Calculated properties

A (11-20)-oriented surface of calcium copper arsenide CaCuAs (P-6m2, No. 187) (4.1 Å thick film) was studied in LDA (remark: doubtful: it includes the strain energy of another functional's geometry), where its E<sub>surf</sub> equals 1.14 J/m². SrH<sub>4</sub>N<sub>2</sub> (001) (I4<sub>1</sub>/amd, No. 141) (10.9 Å thick film) was studied in PET-MAD-S 1.6 (machine-learned potential), where its E<sub>surf</sub> equals 0.41 J/m². Within r2SCAN+D3(BJ), ScSbO<sub>4</sub> (001) (P2<sub>1</sub>/c, No. 14) (10.5 Å thick film) is found to have an E<sub>surf</sub> of 1.75 J/m². Within BEEF-vdW, the (11-20) surface of VCo2NiSi5 (P3m1) (7.5 Å film) (remark: doubtful: it includes the strain energy of another functional's geometry) is found to have an E<sub>surf</sub> of 1.89 J/m². A (0001)-oriented surface of yttrium zirconium oxide Y<sub>4</sub>Zr<sub>3</sub>O<sub>12</sub> (R-3, No. 148) (8.8 Å thick film) was studied in vdW-DF3-opt1 (remark: doubtful: it includes the strain energy of another functional's geometry), where its E<sub>surf</sub> equals 1.09 J/m². Within PBEsol, the (100) surface of Sr5N2Se2 (C2/m) (11.5 Å film) is found to have an E<sub>surf</sub> of 0.41 J/m². Within MS-B86bl, a (110)-oriented surface of barium magnesium hydride BaMgH<sub>4</sub> (Cmcm, No. 63) (3.9 Å thick film) (remark: doubtful: it includes the strain energy of another functional's geometry) is found to have an E<sub>surf</sub> of 0.42 J/m². intermetallic HfTiBi (001) (Pnma, No. 62) (9.1 Å thick film) was studied in r²SCAN, where its E<sub>surf</sub> equals 1.27 J/m². Within PBEsol, a (100)-oriented surface of calcium zirconium oxide Ca<sub>2</sub>ZrO<sub>4</sub> (Pbam, No. 55) (8.5 Å thick film) is found to have an E<sub>surf</sub> of 1.42 J/m². A (10-11)-oriented surface of lanthanum copper aluminum silicide La<sub>2</sub>CuAl<sub>6</sub>Si<sub>4</sub> (R-3m, No. 166) (10.8 Å thick film) was studied in WC (remark: doubtful: it includes the strain energy of another functional's geometry), where its E<sub>surf</sub> equals 1.29 J/m². The (100) surface of Lu2TlF7 (Cmmm) (3.4 Å film) was studied in r2SCAN+SOC (remark: doubtful: it includes the strain energy of another functional's geometry), where its E<sub>surf</sub> equals 0.56 J/m². Within PET-OMat-S (machine-learned potential), intermetallic Ru<sub>2</sub>PtAl<sub>3</sub> (101) (P4/mmm, No. 123) (8.6 Å thick film) is found to have an E<sub>surf</sub> of 2.29 J/m².